Simulation summary

r2SCAN meta-GGA gives VFe2Al [Fm-3m] a calculated Eg (direct) of 0.457 eV. r²SCAN+rVV10 gives Mo4SSeTe6 [Pm] a calculated Eg (direct) of 0.733 eV. GGA-PBEsol predicts that 2H-gallium monoarsenide has a calculated Eg (direct) of 0.431 eV. When GaAs (sphalerite, F-43m) is measured, the band gap is 1.43 eV (at Γ). HSEsol predicts that Si3Ge [P-4m2] has a calculated Eg (direct) of 1.201 eV.